{"formula": "ScZrIn", "sg": "P63/mmc", "case": "(10-10) surface, 4.3 Å film", "xc": "PET-OMat-S (machine-learned potential)", "surface energy γ [J/m²]": 1.30}